Computed values

When an In atom (with a share of the trapped electrons; neighbours O at 2.13, 2.23 and 2.30 Å; nearest metal Zn at 2.82 Å; 4.48 Å from the defect) at interstitial H (charge -1; as a hydroxyl; nearest metals Zn at 2.3 Å, Zn at 2.4 Å, Ga at 3.0 Å, In at 3.0 Å and Zn at 3.0 Å) in underdense amorphous InGaZnO$_4$ of density 5.53 g/cm³ is calculated with LAK on r2SCAN geometries (remark: such values missed their lab check, which had only other elements; a learned potential made the glass; metals trap two of the electrons, and in HSE06 such forms are almost never as stable as charge +1; includes a lasting rearrangement of the glass; the sign means little, as η is near 1), the C_Q(¹¹⁵In) is -317 MHz and the EFG asymmetry parameter η is 0.92.